r2SCAN gives orthorhombic ZnSnO2(010) surface in Pca2_1, No. 29 an E_vac − E_VBM of 5.7 eV.
Experimentally, Ag0.5In0.5ZnS2 (alloy) has an optical gap of 1.95 eV (solid solution of ZnS and AgInS2). r2SCAN gives AgZn2InS4 in I-42m a calculated band gap E_g of 1.5 eV.